## Co6PtNi in C2/m, +2.4% uniaxial strain along [100], other dimensions held
PBEsol results
mean density of states in a window of roughly ±0.2 eV centred on E$_F$: 1.099 states/eV per atom
degree of spin polarisation around E$_F$: -71.10 %
largest atomic spin magnetic moment: 1.762 Bohr magnetons
strain energy per atom: 7.506 meV atom⁻¹
uniaxial stress σ (positive in tension): 8.579 GPa

## CrPt$_3$ in I4/mmm, AFM, alternating (110) planes
r2SCAN results
remark: doubtful: it includes the strain energy of another functional's geometry
energy referenced to the state obtained from a ferromagnetic (FM) initial guess: -68.14 meV per Cr atom

## BaInVF$_6$ in P3m1, spin spiral, turn angle 120°
LDA results
net spin moment: 0.00 μ_B/atom

## ordered Ga$_{0.75}$Al$_{0.25}$P$_{0.5}$As$_{0.5}$ in Fmm2, (100) in-plane biaxial strain of +0.5%
HSE06 results
cell length a: 7.850 Å
length of lattice vector b: 7.911 Å
cell parameter along the c axis: 11.20 Å
theoretical density: 4.279 g/cm^3
average nearest-neighbor distance ⟨d$_{NN}$⟩: 2.402 Å
d$_{min}$(P–first shell): 2.388 Å